amorphous Si0.79Al0.21O1.11N0.52
functional: r2SCAN+rVV10
remark: a learned potential made the glass
electronic dielectric constant: 2.89
static relative permittivity: 6.38

amorphous Al0.37Si0.34B0.29O1.13N0.36
functional: r2SCAN+rVV10
remark: a learned potential made the glass
electronic dielectric constant: 2.75
static relative permittivity: 6.13

amorphous Si0.68B0.17Al0.09Ba0.06O1.29N0.34
functional: r2SCAN+rVV10
remark: a learned potential made the glass
electronic dielectric constant: 2.54
static relative permittivity: 5.42

amorphous Hf55Sc45 oxide
functional: r2SCAN+rVV10
remark: a learned potential made the glass
electronic dielectric constant: 4.38
static relative permittivity: 19.9